DFT results

## LuPdAl (space group P-62m, hexagonal)
r2SCAN meta-GGA results
mean Bader basin volume (Lu): 14.9 Å³
mean Bader basin volume (Pd): 28.5 Å³
mean Bader basin volume (Al): 13.3 Å³

## Ba5Sb2O9(O2) (space group C2/c, monoclinic)
r2SCAN meta-GGA results
field gradient Vzz (Sb): 4.05 ×10²¹ V/m²
field gradient's asymmetry (Sb): 0.34
quadrupole coupling size (Sb): 53.2 MHz
highest NQR line (Sb): 15.6 MHz

## SrCa2IrO6 (space group P2_1/c, monoclinic)
r2SCAN meta-GGA results
elastic constant (C44): 47.0 GPa
elastic constant (C55): 57.6 GPa
elastic constant (C66): 52.9 GPa
elastic constant (C15): -3.5 GPa
elastic constant (C25): -9.5 GPa
elastic constant (C35): 14.7 GPa

## BaMn3As3 (space group P63/m)
r2SCAN meta-GGA results
electrons per atom (filled shells, Ba 5p): 6.0
band centre from the Fermi level (filled shells, Ba 5p): -13.86 eV
electrons per atom (filled shells, Mn 3d): 5.6
band centre from the Fermi level (filled shells, Mn 3d): -2.97 eV
electrons per atom (filled shells, As 4s): 1.8
band centre from the Fermi level (filled shells, As 4s): -11.04 eV

## La2Ni2Al (space group C2/c, monoclinic)
r2SCAN meta-GGA results
electrons per atom (filled shells, La 5d): 2.4
band centre from the Fermi level (filled shells, La 5d): -2.16 eV
electrons per atom (filled shells, La 4f): 0.2
band centre from the Fermi level (filled shells, La 4f): -1.55 eV
electrons per atom (filled shells, Ni 3d): 8.9
band centre from the Fermi level (filled shells, Ni 3d): -1.92 eV

## CoPt9Cu2 (space group P4/mmm)
r2SCAN meta-GGA results
electrons per atom (filled shells, Co 3d): 7.5
band centre from the Fermi level (filled shells, Co 3d): -2.92 eV
electrons per atom (filled shells, Pt 5d): 9.0
band centre from the Fermi level (filled shells, Pt 5d): -3.52 eV
electrons per atom (filled shells, Cu 3d): 9.7
band centre from the Fermi level (filled shells, Cu 3d): -2.32 eV

## CuBr (copper(I) bromide) (space group P6_3/mmc, hexagonal)
r2SCAN meta-GGA results
density: 5.35 g/cm³
experiment: CuBr (F-43m): density 5.1 g/cm³

## LaNi2In3 (space group P6/mmm, hexagonal)
r2SCAN meta-GGA results
mean Bader basin volume (La): 23.4 Å³
mean Bader basin volume (Ni): 16.7 Å³
mean Bader basin volume (In): 21.6 Å³